A surface Ru atom (bonded to H and 9 Ru, and to O of the adsorbate; level with the adsorbate-free surface's top heavy atom) beside reacted O3 (split into H2O2 (with H2 from the slab, on Ru) and O (on Ru)) on Ru(0001) with 1 ML of H in fcc sites (adsorbed at an areal density of 0.99/nm²) was studied in r2SCAN ΔSCF on r2SCAN+rVV10 geometries (remark: other products may be lower), where its binding energy E_b of the ruthenium 3d5/2 level with respect to the Fermi energy after calibration to one experimental line equals 280.02 eV, its Ru 3d5/2 BE shift from the substrate signal equals 0.02 eV, its Ru 3d5/2 core-level shift excluding final-state screening, relative to the same line of the substrate equals 0.07 eV and its final-state contribution to the Ru 3d5/2 core-level shift relative to the substrate peak equals -0.05 eV.